When Pt2Ni2AgRu3 [I4mm] is calculated with SG4, the density of states within about 0.4 eV of the Fermi energy is 1.545 states/eV per atom.

When HfO [P-62m] is calculated with HSE06, the volume per atom is 12.4 A^3/atom.

When Al8Ge [I4/mmm] is calculated with LDA, the E_form is 0.04 eV per atom.

We ran AM05 on CaO2 [I4/mmm] and found that its calculated band gap is 2.77 eV.

We ran MACE-MPA-0 (machine-learned potential) on SrZnSi [P-6m2] and found that its bulk modulus B0 is 45 GPa.

We ran r²SCAN on InAl2Sb3 [Imm2] and found that its lattice parameter a is 4.457 Å, its b-axis lattice constant is 13.36 Å, its lattice parameter c is 6.303 Å, its ρ is 4.726 g/cm^3, its mean distance to the closest neighbouring atom is 2.697 Å and its distance from antimony to the closest atom in its first coordination shell is 2.672 Å.

We ran rVV10 on Ti2TaMoSe8 [Cm] and found that its E_form is -0.77 eV per atom.

When ordered Ba0.5Ca0.5ZnSn [Imm2] (P = 2 GPa) is calculated with optPBE-vdW, the density of states within about 0.4 eV of the Fermi energy is 0.312 states/eV per atom.